Compound; Symmetry; Case; Theory; Remark; Result
Hg5Zn2Se2Te5; Cm; -; r²SCAN50; -; "calculated largest gap near EF 2.012 eV; calculated energy of the lowest unoccupied state relative to the highest occupied state 2.012 eV"
(10-11)-oriented Sn4Bi2P surface; R-3m; 3.7 Å film; r²SCAN+rVV10; -; vacuum work function 4.31 eV
TiFe2Rh; -; (110)-oriented slab, about 8 Å thick; r2SCAN; doubtful; "DOS near EF (about ±0.2 eV) 0.684 states/eV per atom; spin polarization near the Fermi level -25.34 %; maximum site-projected spin moment 3.120 Bohr magnetons"
brownmillerite Sr2In2O5; Ima2; substitutional phosphorus impurity at the oxygen site (P_{O}) (site 1 of 3), 1 in 20; evGW@r²SCAN; -; calculated energy of the lowest unoccupied state relative to the highest occupied state 1.455 eV
Sc4AgCu2Ga; R-3m; Li substituting for Ag, 1 in 4; MS-B86bl; doubtful: it includes the strain energy of another functional's geometry; substitution energy E_sub 1.04 eV
W2MoN3; C2; -; HSE06; -; DOS near EF (about ±0.4 eV) 0.453 states/eV per atom
MnAsSe4; -; two-dimensional crystal; r2SCAN; -; vacuum work function 5.54 eV
ScHf2Ir9; P4/mmm; neutral Hf vacancy, 24-atom cell; r2SCAN; -; DOS near EF (about ±0.4 eV) 0.835 states/eV per atom
(110)-oriented PbSn2S2Se surface; Cmc21; 11.3 Å film; r2SCAN; doubtful: the cell's symmetry or starting geometry may have kept it from a lower structure; calculated Eg 1.53 eV
(10-10)-oriented Zr3Ti3GeSi2 surface; P-62m; 18.2 Å film; PBEsol; -; calculated Eg 0.00 eV
(10-10)-oriented Sc2Rh4ZnSn surface; R-3m; 6.4 Å film; PBEsol; -; DOS near EF (about ±0.2 eV) 0.480 states/eV per atom
Ti2Si3; Fmmm; -; r²SCAN+SOC; -; DOS near EF (about ±0.4 eV) 0.330 states/eV per atom
3C-silicon carbide; F-43m; substitutional magnesium impurity at the silicon site (Mg_{Si}), 1 in 27; r2SCAN; -; substitution energy E_sub 4.32 eV
Ir4Co; -; (0001)-oriented slab, about 11 Å thick ({111} on the underlying cubic axes), with Rh for the outermost Ir; MS1; -; net spin moment 0.39 μB per atom
V5GaAl2; I4/mmm; -; r2SCAN; -; "lattice parameter a 3.676 Å; c lattice constant 16.32 Å; mass density 5.698 g/cm^3; average nearest-neighbor distance 2.599 Å; shortest interatomic contact 2.599 Å"
Mg2ZnSi; Amm2; -; r2SCAN; -; "lattice parameter a 3.991 Å; b-axis length 3.951 Å; c lattice constant 9.506 Å; mass density 3.148 g/cm^3; average nearest-neighbor distance 2.564 Å; shortest interatomic contact 2.413 Å"
ZrCoGe; Pnma; (010) surface, 5.8 Å film; r²SCAN+rVV10; -; DOS near EF (about ±0.2 eV) 0.649 states/eV per atom
(010)-oriented Y3Zn2Al3 surface; Cmcm; 10.5 Å film; r²SCAN+D3(BJ)-ATM; -; surface formation energy 1.15 J m-2
(010)-oriented Sc2Ag2SnS6 surface; C2/m; 11.2 Å film; HSEsol; -; calculated min. direct gap 1.931 eV
nickel phosphorus triselenide; R-3; two-dimensional crystal, 1 layer; TM; not the ground state; conduction band minimum below the vacuum level 4.77 eV
MgZrZn2; -; (110)-oriented slab, about 12 Å thick, with Hf for the outermost Mg; r2SCAN; -; vacuum work function 4.23 eV
Mg2Pd3Sb; P-3m1; -; r²SCAN+D3(BJ); -; calculated Eg 0.00 eV
Ti2ZnAl3; P63/mmc; neutral antisite zinc on the titanium sublattice (Zn_{Ti}), 36-atom cell; HSE06; -; DOS near EF (about ±0.4 eV) 0.381 states/eV per atom
InPd4Sb3; -; (010) film, about 11 Å thick (on the ordered crystal's own axes), with Bi for the outermost Sb; HISS+SOC; -; calculated Eg 0.00 eV
alpha-cristobalite-type beryllium fluoride; -; substitutional chlorine impurity at the fluorine site (Cl_{F}), 1 in 16; HISS; -; "calculated largest gap near EF 8.822 eV; calculated energy of the lowest unoccupied state relative to the highest occupied state 8.822 eV"
Cs3AgF4; Immm; (100) surface, 10.1 Å film; WC; -; calculated Eg 1.64 eV
YLuTa2O8; C2; -; HSE06@PBE; -; "calculated largest gap near EF 6.008 eV; calculated energy of the lowest unoccupied state relative to the highest occupied state 6.008 eV"
Mo2SSe3; Pmc21; -; TASK; -; calculated Eg 1.23 eV
(101)-oriented Ba5CaMg4 surface; P4/mmm; 16.7 Å film; r²SCAN+SOC; -; DOS near EF (about ±0.2 eV) 1.151 states/eV per atom
Pb3ZnSTe2Se; Pm; -; WC; -; E_f -0.38 eV/atom
A15 V3Si; Pm-3n; -; HSEsol; -; DOS near EF (about ±0.4 eV) 0.942 states/eV per atom
(010)-oriented NbW surface; Cmmm; 4.5 Å film; PBEsol; -; surface formation energy 2.93 J m-2